Cs2AuF4 (space group I4/mmm), +2.4% biaxial strain in the (001) plane, other dimensions held by PET-MAD-S 1.6 (machine-learned potential) -> E(ε) − E(0) 5.009 meV atom⁻¹, mean in-plane stress (negative in compression) 1.451 GPa
NiFe (space group C2/m), +0.75% (001) biaxial strain by SevenNet-l3i5 (machine-learned potential) -> E(ε) − E(0) 0.522 meV atom⁻¹, mean in-plane stress (negative in compression) 0.992 GPa